Calculated properties

- CoPdPt2Cu10 (Pm): BLYP (remark: doubtful: it includes the strain energy of another functional's geometry) energy of mixing from CoPtCu5 and PdPtCu5 in the R3m structure 4.415 meV/atom